Computed values

DFT (r2SCAN) run on Rh3BaP2 (C2/m) finished: nearest neighbours (Rh–P) = 2.29 Å, nearest neighbours (Ba–P) = 3.32 Å
r²SCAN+rVV10 run on AuRh2Y6Te3 (C2/m) finished: unscreened plasma energy of free electrons = 2.86 eV, least unscreened plasma energy over polarisations = 2.60 eV, lowest plasmon = 14.15 eV, sunlight absorbed by an opaque piece = 56 %, daylight through a 10 nm film = 46 %, width of hyperbolic range = 0.00 eV
DFT (r2SCAN) run on TaGaSr4O8 (Cmmm) finished: mean Bader basin volume (Sr) = 16.6 Å³, mean Bader basin volume (Ga) = 6.8 Å³, mean Bader basin volume (Ta) = 8.6 Å³, mean Bader basin volume (O) = 14.2 Å³
r²SCAN+rVV10 run on PbDyAgCl6 (P-31c) finished: formation energy = -1.8 eV/atom
DFT (r2SCAN) run on Pu3MgTl2O12 (C2/m) finished: electron density of states mass = 7.2 m_e, effective density of conduction states at 300 K = 4.9e+20 per cm³, distance to the next conduction band of its spin = 0.05 eV, hole mass = 7.1 m_e, hole density of states mass = 8.5 m_e, effective density of valence states at 300 K = 6.2e+20 per cm³
r²SCAN+U shifted to the HSE06 gap run on RbCrReO6 (C2) finished: refractive index at long wavelengths = 2.14, electronic permittivity = 4.58, refractive index at 589 nm = 2.31, birefringence at long wavelengths = 0.316, birefringence at 589 nm = 0.442, onset of direct absorption at 1 per μm = 2.60 eV
r²SCAN + spin-orbit coupling run on C11H22INO2 (P21) finished: r2SCAN gap with the coupling = 4.83 eV
r²SCAN+U shifted to the HSE06 gap run on FeAu3O6 (C2/m) finished: theoretical onset above band gap = 0.36 eV, onset of direct absorption at 10 per μm = 3.22 eV, direct absorption at 589 nm = 0.00 per μm, efficiency of an ideal solar cell 0.5 μm thick by direct absorption = 8.5 %